Calculated properties

PBE0@PBE run on orthorhombic calcium chloride [Pnnm, #58] finished: computed direct band gap = 8.019 eV [measured: band gap = 10.5 eV (single crystal, XPS and quantum yield)]
HSE06@PBE run on silver gallium sulfide (AgGaS2) [I-42d, #122], fixed AgGaSe2 cell finished: computed direct band gap = 1.695 eV [measured: unstrained AgGaS2 (I-42d): band gap = 2.75 eV (298 K)]
HSEsol run on delafossite CuLaO2 [R-3m] finished: computed direct band gap = 3.929 eV
HSE06@PBE run on zinc-blende ZnS [F-43m], at 10 GPa finished: computed direct band gap = 3.930 eV [measured: ZnS (sphalerite, F-43m) at ambient pressure: band gap = 3.6 eV]
vdW-DF-cx run on zincblende cadmium selenide [F-43m, #216] finished: computed direct band gap = 0.615 eV [measured: band gap = 1.7 eV (sphalerite, 300 K, direct)]
GW (G₀W₀@PBE) run on rocksalt sodium fluoride, +2% uniaxial deformation along [111] finished: computed direct band gap = 10.47 eV [measured: unstrained NaF (Fm-3m): band gap = 11.5 eV (approximate value)]
HSE06@PBE run on antifluorite Rb2Se [Fm-3m], -1.2% biaxial strain in the (001) plane finished: computed direct band gap = 2.995 eV
PBE run on Cd2SSe [P-4m2], -0.8% biaxial strain in the (001) plane finished: computed direct band gap = 0.699 eV
GW (G₀W₀@PBE) run on As2 Mg2 Sr1 [P-3m1, #164] finished: computed direct band gap = 2.399 eV
GW (G₀W₀@PBEsol) run on aluminum nitride (AlN), +2% (0001) biaxial strain, out-of-plane dimension fixed finished: computed direct band gap = 5.328 eV [measured: unstrained AlN (2H, P63mc): band gap = 6.2 eV (300 K)]
r2SCAN run on cubic perovskite CsHgF3, P = 5 GPa finished: computed direct band gap = 3.778 eV
PBEsol+U run on cubic perovskite potassium zinc fluoride finished: computed direct band gap = 5.596 eV